Simulation summary

Compound	Space group	Case	Functional	Average nearest-neighbor distance ⟨d_NN⟩ [angstrom]	Film thickness t from the outermost nuclear positions [angstrom]	Closest atom–atom distance [angstrom]
Au₃Ag₂Sn₂	C2/m	(100) face, 9.9 Å film	PBEsol	2.763	8.744	2.725
Ir₄Rh	I4/m	(110) face, 8.5 Å film	r²SCAN	2.618	7.399	2.580
ScCoP	Pnma	(010) face, 3.7 Å film	r²SCAN	2.267	2.032	2.160
TaCo₆Si₆	P6/mmm	(10-11) face, 10.9 Å film	r²SCAN	2.313	9.662	2.227
BaSr2FeO5	Immm	(010) surface, 5.8 Å film	r²SCAN	2.143	5.727	1.737
V5Cr4Ni	P4/mmm	(101) surface, 11.3 Å film	r²SCAN	2.384	10.41	2.217
Ga₃Al₂PSb₄	R3m	(11-20) face, 8.5 Å film	r²SCAN	2.555	7.213	2.318
Sc₄Rh₃Cu	P4/mmm	(110) face, 9.0 Å film	r²SCAN	2.685	6.914	2.625